Calculated properties

compound	system	method	remark	result
hydroxylated monoclinic HfO2(-111) surface (2.3 terminal OH/nm², 2.3 bridging OH/nm²)	surface O atom (bonded to 3 Hf, and to Hf of the adsorbate; 1.1 Å below the adsorbate-free surface's top heavy atom) beside the adsorbed product of the step O-HfI3* + H2O → O-HfI2(OH)* + HI (earlier: HfI4 binds at O-H and loses I as HI), adsorbed at a surface density of 0.76 × 10¹⁴ per cm²	HSE06 ΔSCF on r2SCAN+rVV10 geometries	its lab check passed, but had no case like this; the product may have lower forms	core-level O 1s binding energy (from the vacuum level of the adsorbate-free surface, calibrated to one measured line) 535.52 eV; core-level O 1s binding-energy shift (relative to the substrate's own line) 0.33 eV
amorphous SiO2 with 2.1 OSiMe3 and 2.1 OH per nm²	O atom (in C2H4O2; bonded to C, and to Si of the surface) of reacted acetic acid (turned into C3H7O2 (with CH3 from the slab, on Si)), coverage 0.69 per nm²	PBEsol ΔSCF on r2SCAN+rVV10 geometries	its lab check passed, but had no case like this; one small patch, and a learned potential made the glass; the surface is metastable, as it has a lower form; other products may be lower	core-level O 1s binding energy (from the vacuum level of the adsorbate-free surface, calibrated to one measured line) 536.57 eV; core-level O 1s binding-energy shift (relative to the substrate's own line) -0.97 eV
bare α-Al2O3(0001)	surface O atom (bonded to 3 Al, and to Si of the adsorbate; 0.1 Å above the adsorbate-free surface's top heavy atom) beside the adsorbed product of the step SiMe3Cl → SiMe3* + Cl*, coverage 0.73 per nm²	r2SCAN ΔSCF on r2SCAN+rVV10 geometries	its lab check passed, but had no case like this; the product may have lower forms	core-level O 1s binding energy (from the vacuum level of the adsorbate-free surface, calibrated to one measured line) 536.83 eV; core-level O 1s binding-energy shift (relative to the substrate's own line) 1.49 eV; initial-state part of the O 1s shift (relative to the substrate's own line) 1.34 eV; final-state (screening) part of the O 1s shift (relative to the substrate's own line) 0.15 eV